Computed values

## AlN, ($\mathrm{Zr_{Al}}$–$\mathrm{Ge_{Al}}$) defect complex, charge -1, spin 1/2, about Cs symmetry, nucleus: Al with 4 N at 1.87 to 1.90 Å, 3.01 Å from the atom with the most spin, mean of 2 alike
HSE results
remark: the isotropic part lacks core polarization
smallest-magnitude principal value of the ²⁷Al hyperfine tensor: 5.81 MHz
²⁷Al principal hyperfine constant A$_{ii}$ (middle in magnitude): 6.08 MHz
principal ²⁷Al hyperfine coupling of largest magnitude: 8.66 MHz

## α-Al$_{2}$O$_{3}$ (R-3c), ($\mathrm{V_{O}}$–$\mathrm{Y_{Al}}$) defect complex, charge +1, spin 1/2, about C1 symmetry, nucleus: Al with 5 O at 1.75 to 1.97 Å, 3.83 Å from the atom with the most spin
HSE results
remark: the isotropic part lacks core polarization
smallest-magnitude principal value of the ²⁷Al hyperfine tensor: 18.7 MHz
²⁷Al principal hyperfine constant A$_{ii}$ (middle in magnitude): 18.8 MHz
principal ²⁷Al hyperfine coupling of largest magnitude: 33.3 MHz